At the HSEsol level, a free-standing 2D crystal of HfSSe shows a calculated smallest direct gap of 1.436 eV.